Calculated properties

Compound, Space group, System, Functional, Remark, Result
Sn2Cu5Ag4Sb, Cm, -, PET-MAD-S 1.6 (machine-learned potential), doubtful: it relaxed to a cell whose proportions differ from the given one's by over 8%, Voigt–Reuss–Hill shear modulus 16.45 GPa; modulus of elasticity (Hill average) 46.75 GPa; Poisson's ratio νH in the Hill approximation 0.421; polycrystalline longitudinal sound velocity 3.589 km/s; vt (polycrystal) 1.327 km/s; elastic-constant Debye temperature TD 176.5 K
edgarbaileyite (Hg6Si2O7), -, +0.8% uniaxial deformation along [100], PBE+D3(BJ), -, hole effective mass mh* harmonically averaged over directions 0.756 m0; E_strained − E_unstrained 0.474 meV atom⁻¹; applied uniaxial stress (σ > 0 for tension) 1.144 GPa
CuRu, Cmmm, -, vdW-DF-C09, -, V/N 12.9 Å^3/atom
Sc3BN4, R-3m, -, r2SCAN, -, hole effective mass mh* harmonically averaged over directions 0.448 m0
rhombohedral perovskite cesium germanium iodide, -, "+1% biaxial strain in (11-20), no Poisson relaxation", PBEsol, without LO-TO splitting, highest-frequency Γ mode without LO–TO splitting 134 cm-1
lead sesquioxide (Pb2O3), Cmcm, "uniaxial [100] strain of +2%, laterally clamped", PBEsol, -, me* 0.49 m0
AlGa3P3Sb, P3m1, +3% (10-10) biaxial strain, LAK, -, computed electronic band gap 0.00 eV
ZrGe3O8, C222, -1% (100) biaxial strain, PBE, -, V/N 12.0 Å^3/atom
GeSi3, P3m1, -1% biaxial strain in the (10-10) plane, Tersoff (force field), -, E_strained − E_unstrained 2.452 meV atom⁻¹; direction-averaged in-plane stress σip (positive for tension) -1.932 GPa
Al3N2P, P3m1, -, PBE, -, "C33 305.0 GPa; C44 54.30 GPa; ħω_p (directional average) 2.330 eV; basal-plane Drude plasma energy ħω_p 2.467 eV; c-axis unscreened plasma energy 2.028 eV; bulk resistivity × MFP, directional mean 46.49 10⁻¹⁶ Ω m²"
Mg3CuZn2O6, P3m1, -, MACE-MPA-0 (machine-learned potential), -, bulk modulus 126 GPa
W3VCs2O12, Cm, -, PBE+U, -, total magnetic moment per atom 0.06 μB/atom